fluorine-on-oxygen substitutional defect in InGaZnO4 (amorphous, low density, 5.53 g/cm³), at an O position whose bonds to In were 2.13, 2.16, 2.22 and 2.34 Å long before the defect was created by HSE06 (relaxed in HSE06) (remark: a learned potential made the glass; not checked against measurements; one site in one model) => Fermi level, counted upwards from the conduction band minimum, at which the ion takes two electrons and parts into a neutral O vacancy and a distant ion (charge +1) 0.16 eV
Cl-for-O substitution in amorphous In-Zn oxide with 2 In to every 1 Zn, at an O position whose bonds to In were 2.07, 2.15, 2.23 and 2.52 Å long before the defect was created by DD-PBE0 (remark: a learned potential made the glass; not checked against measurements; one site in one model; includes a lasting rearrangement of the glass) => Fermi level, counted upwards from the conduction band minimum, at which the ion takes two electrons and parts into a neutral O vacancy and a distant ion (charge +1) 0.39 eV